First-principles data

DFT-r2SCAN gives a dilute Ba-on-Ta substitution in α-Ta<sub>2</sub>C a vacancy–solute binding energy at the most strongly binding neighbor site of 4.03 eV.